DFT results

## amorphous InGaZnO4 of low density (5.24 g/cm³), O atom (bonded to 2 In and 1 Zn at 1.88 to 2.12 Å), defect-free, quenched sample 1
r2SCAN with semicore states results
remark: such values missed their lab check; a learned potential made the glass
oxygen-17 quadrupolar coupling C_Q: 3.95 MHz

## amorphous In-Ga-Zn-O (In:Ga:Zn = 2:1:1), O atom (bonded to 2 In and 2 Zn at 2.03 to 2.25 Å), quenched sample no. 4, free of defects
r2SCAN results
remark: such values missed their lab check; a learned potential made the glass
oxygen-17 quadrupolar coupling C_Q: 3.04 MHz
η (EFG): 0.82